Computed values

AlZn₃Ni₄ (space group I4/mmm) (at 7.5 GPa) was studied in r²SCAN (remark: without LO-TO splitting), where its highest zone-center phonon equals 360 cm-1.